Calculated properties

reaction 5 Ti(CH3)2Cp2(g) + 6 SiH3Cl(g) → Ti5Si3(s) + 10 CpH(g) + 3 SiH2Cl2(g) + 5 C2H4(g) + 6 H2(g) by RPBE//rev-vdW-DF2 (remark: this method missed its lab check, putting depositions too far uphill) → ΔE_rxn (electronic) 4.28 eV, ΔrG at 200 °C, pi = 1 bar for every gas -5.24 eV, ΔrG at 300 °C, pi = 1 bar for every gas -7.07 eV, ΔrG at 400 °C, pi = 1 bar for every gas -8.86 eV
reaction MoF6(g) + 3/2 SiHCl3(g) + 3/2 H2(g) → Mo(s) + 3/2 SiF4(g) + 9/2 HCl(g) by r²SCAN+rVV10//rev-vdW-DF2 (remark: this method missed its lab check, putting depositions too far uphill) → ΔE_rxn (electronic) -2.96 eV, ΔrG at 200 °C, pi = 1 bar for every gas -4.25 eV, ΔrG at 300 °C, pi = 1 bar for every gas -4.51 eV, ΔrG at 400 °C, pi = 1 bar for every gas -4.78 eV